Calculated properties

According to HSE06 with spin–orbit coupling, holes in Sr4Al6O12Te (I-43m) (remark: The holes are so heavy that they may hop rather than move in bands, which the calculation assumes) has a thermopower at 600 K for a doping level of 1e+18 cm⁻³ of 780 uV/K, a thermopower at 600 K for a doping level of 1e+19 cm⁻³ of 582 uV/K, a thermopower at 600 K for a doping level of 1e+20 cm⁻³ of 382 uV/K and a thermopower at 600 K for a doping level of 1e+21 cm⁻³ of 176 uV/K.